crystal  space group  system  functional  remark  net moment [μB per atom]  measured
CoNi2(001)  Immm  11.0 Å thick film  HSE06  doubtful: the cells may be in different spin or electronic states, so their differences needn't come from the stated change  1.2  -
Fe5CoRh2  I4/mmm  -  WC  -  2.2  -
Li3CeBi2  P-3m1  -  SCAN+rVV10  -  0.2  -
KTlInTiCl6  R3  -  LDA  -  0.1  -
VTaO4  P2_1/c  -  r2SCAN  -  0.3  -
Fe2NiGa  I4/mmm  (100) surface, 6.9 Å film  r2SCAN  -  1.5  -
1T-vanadium dibromide  -  2D slab, 1-layer  rVV10  not the ground state  1.0  -
GdCuOSe  P4/nmm  -  PBEsol  -  1.8  -
UGeO4(001)  I4_1/a  8.2 Å thick film  PBEsol+SOC  -  0.3  -
Pt4NiGa  Cmmm  (010) surface, 11.1 Å film  BLYP  -  0.2  -
FeCoPt  I4mm  -  LDA  -  1.5  -
PdNi  -  (001) thin film, ~9 Å slab cut parallel to {311} of the cubic parent structure, with Pt occupying the outermost Pd sites  r2SCAN  -  0.6  -
PtNi3  R-3m  -  BEEF-vdW  -  0.6  Ni0.75Pt0.25 (alloy): saturation moment per atom = 0.44 μB
Y2FeAl2Ga4  I4/mmm  -  LDA  -  0.1  -
WMoVSe6  Cm  -  r2SCAN  -  0.1  -
Ba3MnSb2O6(10-10)  P-3m1  5.0 Å thick film  PBEsol  -  0.3  -
VSe5  Cmcm  -  r2SCAN+rVV10  -  0.2  -
Sc3Ru2Pt  -  (101) thin film, ~12 Å slab cut parallel to {310} of the cubic parent structure, with Co occupying the outermost Ru sites  PBEsol  -  0.1  -
Fe2HfF8(110)  I-42m  10.4 Å thick film  PBEsol  doubtful: the cell isn't fully relaxed  0.7  -
L21 NbCo2Al  -  -  AM05  -  0.5  saturation moment per atom = 0.338 μB (L2_1)
BaMnPtO6  P312  -  PBEsol  -  0.1  -
titanous chloride  C2/c  2D slab, 1-layer  HSE12s  -  0.2  -
VNb2TaO8(010)  Imm2  3.4 Å thick film  PBEsol  not the ground state  0.2  -
V2Ti2O7(010)  C2/m  4.3 Å thick film  r2SCAN+D3(BJ)-ATM  -  0.4  -